Q: What does r²SCAN+rVV10 on rescaled r²SCAN geometries give for F in an interstitial position in titanium disilicide (TiSi2) in Cmcm (another low-energy site, F with 1 Si and 2 Ti neighbors, 1.18 Å from the nearest ideal Si lattice position) (remark: not checked against measurements)?
A: The relative energy (above r2SCAN's most stable site, which has F next to 1 Si and 2 Ti; without zero-point energy) is 0.02 eV.

Q: What does r2SCAN meta-GGA give for H in an interstitial position in nickel monosilicide (NiSi) in Pnma (another low-energy site, H with 2 Ni and 2 Si neighbors, 1.58 Å from the nearest ideal Ni lattice position) (remark: not checked against measurements)?
A: The relative energy (above r2SCAN's most stable site, which has H next to 3 Ni and 2 Si; without zero-point energy) is 0.25 eV.